Simulation summary

β-Si$_3$N$_4$, complex formed by interstitial oxygen and interstitial oxygen, charge -1, spin 1/2, about C1 symmetry, nucleus: N with 1 N at 1.36 Å and 2 Si at 1.73 to 1.75 Å, 1.36 Å from the atom with the most spin | PBEsol on HSE06 geometries (remark: the sign means little, as η is near 1) | ¹⁴N nuclear quadrupole coupling constant: -4.23 MHz